{"formula": "GaScSi2O7", "sg": "C2", "xc": "SevenNet-l3i5 (machine-learned potential)", "bulk modulus [GPa]": 157}
{"formula": "In6N5P", "sg": "P3m1", "xc": "LDA", "density of states within about 0.4 eV of the Fermi level [states/eV per atom]": 0.068}